First-principles data

Within HSE06, a substitutional silicon defect (Si_C) near the SiO2-on-SiC interface (4H polytype, (1-100) plane) (2.1 Å inside the 4H-SiC as measured from interface 2, site with 4 bonds to Si) (remark: one site in one model; one charge is only metastable; includes a wider rearrangement of the stack; its depth differs with its charge; this method missed its lab check; includes rebonding) is found to have an optical charge-transition level from charge +3 to +2, relative to the 4H-SiC VBM of 0.68 eV, a structural relaxation energy after vertical charging, q = +3 to q = +2 of 0.76 eV, an optical charge-transition level from charge +2 to +3, relative to the 4H-SiC VBM of -0.26 eV, a structural relaxation energy after vertical charging, q = +2 to q = +3 of 0.18 eV and a 1D configuration coordinate offset ΔQ, charge states +3/+2 of 3.2 amu^½ Å.